Calculated properties

When O_i–Y_Al in α-alumina (R-3c) (charge +2, spin 1, about C1 symmetry, nucleus: O with 3 Al at 1.88 to 2.00 Å and 1 O at 2.16 Å, with the most spin) is calculated with DD-PBE0 on HSE06 geometries, the isotropic ¹⁷O hyperfine coupling a is -28.9 MHz, the axial ¹⁷O hyperfine coupling b (A∥ = a + 2b) is -57.3 MHz, the quadrupole coupling eQVzz/h of ¹⁷O is -11.9 MHz and the net spin on the atom (in its Voronoi cell) is 0.710 electrons. When Sr_La–N_O in hexagonal lanthanum oxide (P-3m1) (charge +3, spin 1/2, on the O site with 4 La at a mean 2.39 Å, about C1 symmetry, nucleus: O with 6 La at 2.60 to 2.80 Å, 3.23 Å from the atom with the most spin) is calculated with DFT-HSE06, the isotropic ¹⁷O hyperfine coupling a is -1.60 MHz, the axial ¹⁷O hyperfine coupling b (A∥ = a + 2b) is -1.56 MHz, the net spin on the atom (in its Voronoi cell) is 0.009 electrons and the net p spin on the atom (in its PAW sphere) is 0.007 electrons. We ran PBEsol on HSE06 geometries on Ti_Hf–C_O in o-hafnium oxide (Pca2_1) (charge -1, spin 1/2, on the O site with 3 Hf at a mean 2.10 Å, about C1 symmetry, nucleus: O with 4 Hf at 2.13 to 2.25 Å, 2.86 Å from the atom with the most spin) (remark: this charge is never the stable one; the electron may be partly the host's own) and found that its isotropic ¹⁷O hyperfine coupling a is -7.52 MHz, its axial ¹⁷O hyperfine coupling b (A∥ = a + 2b) is -3.25 MHz, its quadrupole coupling eQVzz/h of ¹⁷O is -1.15 MHz and its net spin on the atom (in its Voronoi cell) is 0.024 electrons. We ran r2SCAN on HSE06 geometries on a S_O center in monoclinic zirconia (charge +3, spin 1/2, on the O site with 3 Zr at a mean 2.09 Å, about C1 symmetry, nucleus: O with 3 Zr at 2.06 to 2.17 Å, 2.54 Å from the atom with the most spin) (remark: this charge is never the stable one; in a test radical the isotropic part was over 25% off the all-electron value) and found that its isotropic ¹⁷O hyperfine coupling a is -20.7 MHz and its axial ¹⁷O hyperfine coupling b (A∥ = a + 2b) is -15.4 MHz. When Na_i–Mg_Si in α-quartz silica (charge 0, spin 1/2, about C1 symmetry, nucleus: O with 2 Si at 1.62 Å, 2.6 Å from the atom with the most spin) is calculated with PBEsol on HSE06 geometries, the isotropic ¹⁷O hyperfine coupling a is -7.53 MHz, the axial ¹⁷O hyperfine coupling b (A∥ = a + 2b) is -8.24 MHz, the quadrupole coupling eQVzz/h of ¹⁷O is -4.82 MHz and the net spin on the atom (in its Voronoi cell) is 0.049 electrons. When P_Si–N_O in zircon-type hafnium silicate (charge -1, spin 1/2, about C1 symmetry, nucleus: O with 1 Si at 1.61 Å and 2 Hf at 2.17 to 2.18 Å, 2.17 Å from the atom with the most spin) is calculated with DD-PBE0 on HSE06 geometries (remark: this charge is never the stable one), the isotropic ¹⁷O hyperfine coupling a is 7.76 MHz, the axial ¹⁷O hyperfine coupling b (A∥ = a + 2b) is -1.67 MHz and the net spin on the atom (in its Voronoi cell) is 0.045 electrons. When Ge on Y's site next to N on O's site in cubic Y2O3 (Ia-3) (charge +1, spin 1/2, on the Y site with 6 O at a mean 2.28 Å, about C1 symmetry, nucleus: O with 3 Y at 2.18 to 2.22 Å, 2.75 Å from the atom with the most spin) is calculated with DFT-HSE06, the isotropic ¹⁷O hyperfine coupling a is -18.6 MHz, the axial ¹⁷O hyperfine coupling b (A∥ = a + 2b) is -12.3 MHz, the quadrupole coupling eQVzz/h of ¹⁷O is -1.09 MHz, the field-gradient asymmetry η is 0.69, the net spin on the atom (in its Voronoi cell) is 0.073 electrons and the net s spin on the atom (in its PAW sphere) is 0.003 electrons. When C on O's site next to Si on Hf's site in HfZrO4 (Pc) (polar orthorhombic phase, Hf and Zr in alternate (001) planes, charge +1, spin 1/2, on the O site with 2 Hf and 1 Zr at a mean 2.11 Å, about C1 symmetry, nucleus: O with 1 Si at 1.66 Å and 2 Zr at 2.10 to 2.20 Å, 2.76 Å from the atom with the most spin) is calculated with DFT-HSE06, the isotropic ¹⁷O hyperfine coupling a is -12.2 MHz, the axial ¹⁷O hyperfine coupling b (A∥ = a + 2b) is -4.19 MHz, the quadrupole coupling eQVzz/h of ¹⁷O is -2.26 MHz, the field-gradient asymmetry η is 0.87, the net spin on the atom (in its Voronoi cell) is 0.027 electrons and the net s spin on the atom (in its PAW sphere) is 0.001 electrons. When V_O–Hf_Ge in alpha-quartz germanium dioxide (charge +1, spin 1/2, about C1 symmetry, nucleus: O with 2 Ge at 1.74 Å, 4.43 Å from the atom with the most spin) is calculated with DFT-HSE06 (remark: this charge is never the stable one), the isotropic ¹⁷O hyperfine coupling a is -7.71 MHz, the axial ¹⁷O hyperfine coupling b (A∥ = a + 2b) is -1.02 MHz, the quadrupole coupling eQVzz/h of ¹⁷O is -7.60 MHz, the field-gradient asymmetry η is 0.56, the net spin on the atom (in its Voronoi cell) is 0.006 electrons and the net s spin on the atom (in its PAW sphere) is 0.001 electrons. We ran r2SCAN on HSE06 geometries on Ti_Mg–N_O in rock-salt magnesium oxide (charge -1, spin 1, about C2 symmetry, nucleus: O with 6 Mg at 2.06 to 2.14 Å, 4.71 Å from the atom with the most spin, mean of 2 alike) (remark: in a test radical the isotropic part was over 25% off the all-electron value) and found that its isotropic ¹⁷O hyperfine coupling a is -1.30 MHz and its axial ¹⁷O hyperfine coupling b (A∥ = a + 2b) is -0.17 MHz. When Ti_Ga–Si_Ga in monoclinic gallium oxide (charge +1, spin 1/2, on the Ga site with 4 O at a mean 1.84 Å and the Ga site with 6 O at a mean 2.00 Å, about Cs symmetry, nucleus: O with 2 Ga at 1.82 to 1.93 Å and 1 Ti at 2.00 Å, 2.0 Å from the atom with the most spin, mean of 2 alike) is calculated with DFT-HSE06, the isotropic ¹⁷O hyperfine coupling a is 5.19 MHz, the axial ¹⁷O hyperfine coupling b (A∥ = a + 2b) is -2.29 MHz, the quadrupole coupling eQVzz/h of ¹⁷O is -3.96 MHz, the field-gradient asymmetry η is 0.85, the net spin on the atom (in its Voronoi cell) is 0.019 electrons and the net s spin on the atom (in its PAW sphere) is -0.001 electrons. We ran PBEsol on HSE06 geometries on a vacancy of O next to a vacancy of O in ZrSiO4 (I41/amd) (charge -1, spin 1/2, about C2 symmetry, nucleus: O with 1 Si at 1.63 Å and 2 Zr at 2.14 to 2.27 Å, 4.03 Å from the atom with the most spin, mean of 2 alike) (remark: this charge is never the stable one) and found that its isotropic ¹⁷O hyperfine coupling a is -4.75 MHz, its axial ¹⁷O hyperfine coupling b (A∥ = a + 2b) is -0.44 MHz and its net spin on the atom (in its Voronoi cell) is 0.007 electrons.